Computed values

Crystal & Symmetry & Case & Functional & Remark & Result \\
\hline
glassy In$_{2}$O$_{3}$ & - & In atom (with a share of the trapped electrons; neighbours O at 2.18, 2.22, 2.24, 2.32 and 2.36 Å; nearest metal In at 2.90 Å; 6.36 Å from the defect) at interstitial H (charge -1; as a hydroxyl; nearest metals In at 2.7 Å, In at 2.9 Å, In at 2.9 Å, In at 3.0 Å and In at 3.2 Å) & r²SCAN ΔSCF & not checked against measurements; a learned potential made the glass; the structure isn't a minimum in HSE06; it may ionize in a larger cell; metals trap two of the electrons, and in HSE06 such forms are almost never as stable as charge +1; includes a lasting rearrangement of the glass; without the cell's charged background, about 0.2 eV higher per unit of positive charge & core-level In 3d binding-energy shift (relative to its element's mean in the defect-free film) -0.24 eV \\
WSi$_{2}$ & I4/mmm & atomic site-swapping disorder, long-range order parameter 0.76, where 1 is ordered and 0 random & r²SCAN on PBEsol geometries & - & rough share of the projected density of states at the Fermi level (on W) 78 %; rough share of the projected density of states at the Fermi level (on Si) 22 % \\
ClF$_{3}$ adsorbate on the (010) face of fluorinated β-Ga$_{2}$O$_{3}$, 2.9 terminal F/nm² and 8.7 bridging F/nm² & - & coverage 0.73 per nm², intact & rev-vdW-DF2//r²SCAN+rVV10 & not checked against measurements; the surface is metastable, as it has a lower form & adsorption energy (negative if bound) -1.18 eV \\
O vacancy in an W(110)–m-HfO$_{2}$(010)–W(110) sandwich containing 5.6 surplus O atoms per nm² & - & 6.5 Å from the electrode's outer plane at interface 1, in the monoclinic HfO2, at a site bonded to 3 Hf, 9.4×10¹³ per cm² & HSE06 & one site in one model; another charge is nearly as low & charge state at the electrode's Fermi level 0.00 e; number of Bader electrons that the electrode gains from the defect 0.01; shortest distance across the vacancy, Hf-Hf 3.25 Å \\
aqueous-phase conversion of [La(H$_{2}$O)$_{9}$]³⁺ to [La(C$_{3}$H$_{2}$O$_{4}$)(H$_{2}$O)$_{8}$]⁺ by uptake of C$_{3}$H$_{2}$O$_{4}$²⁻ and loss of H$_{2}$O & - & ligand, in any protonation state: malonate & r²SCAN-D4/SMD//B3LYP-D4 with 12 explicit outer waters & the same calculation in ωB97M-V/SMD missed its lab check; the method's mean absolute error on like measurements is 1.9 log units & log10 of the binding constant at 25 °C 6.7 \\
t-phase HfO$_{2}$ (P42/nmc) with 3.12% Ca (cation-site basis) and 1.56% compensating O vacancies (O-site basis) & - & stress-free, one quasi-random Hf31CaO63 cell & PBEsol & not checked against measurements & shortest edge of the pseudocubic cell 5.059 Å; middle edge of the pseudocubic cell 5.060 Å; longest edge of the pseudocubic cell 5.159 Å \\
InMe3 adsorbed on diamond(100)-(2×1), with one H on each dimer atom & - & coverage 0.99 per nm², intact & rev-vdW-DF2//r²SCAN+rVV10 & not checked against measurements & adsorption energy (negative if bound) -0.42 eV \\
InNi$_{2}$Ti$_{2}$ & P4$_{2}$/mnm & r2SCAN structure & r²SCAN & - & ballistic conductance per area (across the (001) plane) 0.664 ×10¹⁵ S/m²; ballistic conductance per area (across the (100) plane) 0.334 ×10¹⁵ S/m²; ballistic conductance per area (across the (110) plane) 0.307 ×10¹⁵ S/m²; ballistic conductance per area (across the (101) plane) 0.558 ×10¹⁵ S/m²; ballistic conductance per area (across the (111) plane) 0.501 ×10¹⁵ S/m² \\
wet-etch step in which aqueous F⁻ breaks the Ge-O bond of the GeO$_{2}$ cluster model GeCl(OH)$_{2}$-OGeH$_{3}$ & - & 3 further explicit waters, etchant at 1 mol/L, an alternative to the lowest path found, associative path & LC-ωPBE-D3(BJ)/SMD//B3LYP-D4 & this method missed its lab check & Gibbs energy barrier at 25 °C (largest rise from the reactants or any minimum reached first) 75.2 kJ/mol \\
thermal ALD of Ru on Ru(0001) using sequential pulses of Ru(acac)3, O$_{2}$ and H$_{2}$ & - & doses: 10 Pa for 2 s then 100 Pa for 10 s then 100 Pa for 10 s, with 5 s purges, acac: acetylacetonate & a mean-field microkinetic model on rev-vdW-DF2 (worse than guessing on published processes) & this model missed its lab check; the model has no sink for the precursor's carbon, so any that stays limits growth; no growth of Ru, with solid RuO2 favoured; that may be false, as this functional puts deposition too far uphill & net Ru growth per cycle (100 °C) 0.00 atoms/nm² \\
gaseous HfCl(OH)2⁺ & - & singlet, cation of: chlorodihydroxohafnium & ωB97X-D3(BJ) & - & Hirshfeld charge on the Hf atom 1.25 e; Hirshfeld charge on the Cl atom -0.09 e; Hirshfeld charge on each hydroxo ligand -0.08 e \\
H-covered AlN(000$\bar{1}$) surface & - & reaction Mg(C5H5)2(g) + H* → MgC5H5* + C5H6(g) (exchange with a surface group; the molecule's C atom bonds to the surface group's H atom, and the rest of the molecule stays on the surface) at a surface N atom, H on three top atoms in four, 1.00 nm² cell & rev-vdW-DF2//r²SCAN+rVV10 & not checked against measurements; crowded by its periodic images & activation barrier (from an intermediate) 1.34 eV; transition-state energy (relative to the separated reactants) 0.45 eV; reverse barrier (from an intermediate) 0.61 eV \\
gas-phase silylation Rh(C2H4)2(acac) + SiH4 → Rh(C2H4)2(SiH3) + Hacac & - & Hacac: acetylacetone (enol), acac: acetylacetonate & transition-state theory with Eckart tunneling on PBE0-D3(BJ)//ωB97X-D3(BJ) & not checked against measurements & log10 of the rate constant in cm³ molecule⁻¹ s⁻¹ (100 °C, high-pressure limit) -25.1; log10 of the rate constant in cm³ molecule⁻¹ s⁻¹ (200 °C, high-pressure limit) -22.3; log10 of the rate constant in cm³ molecule⁻¹ s⁻¹ (300 °C, high-pressure limit) -20.4; log10 of the rate constant in cm³ molecule⁻¹ s⁻¹ (400 °C, high-pressure limit) -19.1 \\
first intermediate in the aqueous cleavage of the Si-O bond of Si(OSiH3)F2-OSiH3 (a cluster model of SiO2) by F⁻ with NH4⁺ & - & 3 further explicit waters, etchant at 1 mol/L, its parts already together, associative path; at this point: adduct & B3LYP-D4/C-PCM & - & Si-O distance (bond to the leaving group) 1.670 Å \\
one added water molecule (whole or as two hydroxyls) in amorphous In-Zn oxide (In:Zn = 5:1) & - & at a site beside a void where it rests at charge 0 as two hydroxyls, with O bonded to In at 2.12 Å, In at 2.12 Å, In at 2.19 Å, and O bonded to Zn at 2.13 Å, Zn at 2.15 Å, In at 2.16 Å, Fermi level at the conduction band minimum, against water vapour & r²SCAN & a learned potential made the glass; not checked against measurements, and a related check on crystals missed; without dispersion; one site in one model & formation energy (charge 0) -1.77 eV \\
N3≡Ga• dangling bond near the SiO$_{2}$/GaN polar-face interfaces & - & 0.7 Å into the GaN from interface 1, the Ga face, (0001), of GaN against SiO2, total charge 0, reaction: among the atoms of Ga• + HF, a step that breaks N-Ga, Ga-F and O-H and forms Ga-H, Ga-F and Ga-O & HISS & one path at one site in one model; not checked against measurements & reaction energy (final less initial state) 1.28 eV \\